DFT results

A surface Ir atom (bonded to 9 Ir, and to Hf of the adsorbate; level with the adsorbate-free surface's top heavy atom; one of 3 alike) beside reacted HfI4 (split into HfI3 (on Ir) and I (on Ir)) on bare Ir(111) (coverage 0.98 per nm²) was studied in r2SCAN ΔSCF on r2SCAN+rVV10 geometries (remark: its lab check passed, but had no case like this; other products may be lower), where its Ir 4f7/2 core-level binding energy relative to E<sub>F</sub> (calibrated against one experimental peak) equals 60.33 eV, its ΔE<sub>B</sub>(Ir 4f7/2) relative to the substrate line equals -0.48 eV, its initial-state Ir 4f7/2 chemical shift referenced to the substrate signal equals -0.60 eV and its final-state term of ΔE<sub>B</sub>(Ir 4f7/2) relative to the substrate peak equals 0.12 eV.